Computed values

GaGeTe on In2Se3-oct by r2SCAN+rVV10 (remark: unreliable, as it has next to no gap) => interlayer adhesion energy 13.53 meV/Å^2, d_int 3.643 angstrom, interfacial dipole shift -0.624 eV
MoₓW₁₋ₓS₂ (x = 0.25)/MoTe₂ vdW heterojunction by r2SCAN+rVV10 => interlayer adhesion energy 17.46 meV/Å^2, d_int 3.661 angstrom, interfacial dipole shift 0.077 eV